Formula, Space group, Case, Theory, Remark, Substitutional energy [eV]
Mn2Ni3Si, "P63/mmc, no. 194", "Al atom occupying a Si lattice site (Al_Si), 1 out of 6", DFT (PBEsol), -, 0.75
Ta3Nb5P8, "Amm2, no. 38", "W atom occupying a Nb lattice site (W_Nb) (site 3 of 4), 1 out of 10", DFT-LDA, doubtful: it includes the strain energy of another functional's geometry, 0.99
chalcopyrite cadmium germanium diphosphide, -, "vanadium atom occupying a Ge lattice site, 1 out of 8", r2SCAN meta-GGA, -, -0.10
Pb4Sn2Se5Te, P3m1, "In substituting for Pb (site 1 of 4), 1 in 12", PET-OMat-S (machine-learned potential), -, 0.31